{"formula": "Fe2Pd4Se3S", "sg": "Cm, #8", "xc": "HSE06 hybrid DFT", "remark": "doubtful: it includes the strain energy of another functional's geometry", "mixing enthalpy with respect to Ibam FePd2Se2 and Ibam FePd2S2 [meV per atom]": 130.4}